Simulation summary

- intermetallic Zr5Pt3 [No. 193], (0001) face, outermost layer 2 Zr, subsurface Zr3Pt3: r2SCAN WF 3.13 eV
- Rb4CaBr6 (rubidium calcium bromide) [No. 167], (10-11) face, outermost layer Br, subsurface a half layer of Rb and Rb, from the bulk band edges: HSE06 ionization potential (IP) 6.55 eV
- YbRu3B2 (ytterbium ruthenium boride) [No. 191], (11-20) face, outermost layer a half layer of Ru, subsurface YbRuB2: r2SCAN surface energy 2.23 J/m^2
- Bi2Se2S [No. 62], hydrogen at an interstitial site, defect formation energy minimized over growth conditions: r²SCAN+rVV10 with HSE06 band edges formation energy in the +1 charge state with the Fermi level at the valence band maximum -0.13 eV, formation energy in the -1 charge state with the Fermi level at the valence band maximum 2.56 eV
- luzonite-type In0.25Ga0.75P [No. 215], silicon-on-gallium substitution, defect formation energy minimized over growth conditions: r²SCAN with HSE06 band edges formation energy in the +1 charge state with the Fermi level at the valence band maximum -0.78 eV, formation energy in the 0 charge state with the Fermi level at the valence band maximum 1.24 eV, formation energy in the -1 charge state with the Fermi level at the valence band maximum 3.70 eV
- Rb2Ni(H2P2O7)2·2H2O [No. 2], (001) face, outermost layer O, subsurface HO, from the bulk band edges: HSE06 ionization potential (IP) 8.11 eV
- RbCrO3Cl [P21/c], (10-1) surface, ending in Cl over half a plane of O, Cr (out of CrO), Rb (out of RbO), O (out of RbO), O (out of CrO), Cl, half a plane of O and CrO: r2SCAN change in distance of the outermost Cl atoms from the slab midplane on relaxation 0.44 Å
- Y4Rh9Ge5 (yttrium rhodium germanide) [No. 166], (10-11) face, outermost layer a half layer of Y, subsurface Rh, Y and Ge: r2SCAN WF 3.56 eV
- YOF [No. 14], oxygen-on-fluorine antisite: r²SCAN with HSE06 band edges no. of unpaired electrons for defect charge 0 1, no. of unpaired electrons for defect charge -1 0.00
- defect chalcopyrite ZnGa2S4 [No. 82], (110) face, outermost layer a half layer of GaS2, subsurface ZnGaS2: r2SCAN change in distance of the outermost S atoms from the slab midplane on relaxation -0.04 Å, change in distance of the outermost Ga atoms from the slab midplane on relaxation -0.37 Å
- Mg3Al2Si3O12 garnet, vacant aluminum site, defect formation energy minimized over growth conditions: r²SCAN with HSE06 band edges formation energy in the +3 charge state with the Fermi level at the valence band maximum 4.73 eV, formation energy in the +2 charge state with the Fermi level at the valence band maximum 5.25 eV, formation energy in the +1 charge state with the Fermi level at the valence band maximum 6.24 eV, formation energy in the -1 charge state with the Fermi level at the valence band maximum 9.16 eV, formation energy in the -2 charge state with the Fermi level at the valence band maximum 10.45 eV, formation energy in the -3 charge state with the Fermi level at the valence band maximum 13.07 eV
- intermetallic YbNi5 [No. 191], (10-11) face, outermost layer a half layer of Ni, subsurface Ni and Ni: r2SCAN WF 4.26 eV